DFT results

CHGNet 0.3.0+D3(BJ) (machine-learned potential) gives LiScS2 [P3m1] (+1% biaxial strain in the (0001) plane) a mean atomic volume of 20.4 Å³ per atom.
EAM (force field) gives FePtNi [P3m1] (+0.8% biaxial strain in the (11-20) plane) a ΔE vs. the undeformed cell of 1.182 meV per atom and a mean in-plane normal stress in the tension-positive convention of 1.940 GPa.
LDA predicts that famatinite Cu3SbS4 (ε_biax = +1% in the (001) plane) has a density of states within about 0.2 eV of the Fermi energy of 0.217 states/eV per atom.
HSE06@PBE predicts that trigonal SrBa2Si6N2O12 [P3] (P = 3 GPa) has a calculated E_g of 6.48 eV.
PBE0+D3(BJ)-ATM predicts that BiPO4 [I41/amd] has a calculated direct gap E_g,dir of 6.583 eV.
PBEsol gives tetragonal SnGeSi14 [P-42m] (uniaxial strain ∥ [100]: -3%) a ΔE vs. the undeformed cell of 6.362 meV per atom and a uniaxial stress σ (positive in tension) of -3.070 GPa.
HSE06@PBE predicts that rhombohedral zinc hafnium tin oxide Zn2HfSnO6 [R3] (uniaxial strain ∥ [11-20]: +1%) has a calculated direct gap E_g,dir of 4.521 eV.
HSE06 predicts that trigonal Cd2AsBr [P3m1] has a calculated E_g of 0.00 eV.